| compound | space group | theory | result | observed |
|---|---|---|---|---|
| orthorhombic calcium zirconate | Pnma, #62 | r2SCAN | bulk modulus K 163 GPa | bulk modulus 154 GPa |
| Cd$_2$Pb$_2$As$_3$P | C2, #5 | r2SCAN+rVV10 | ΔE$_f$ -0.01 eV atom⁻¹ | - |